Simulation summary

PBEsol gives Ca4Zn2Cd2AsP3 in Pm, no. 6 a mixing energy relative to Ca2ZnCdP2 and Ca2ZnCdAs2 in the P2/m structure of 0.444 meV per atom.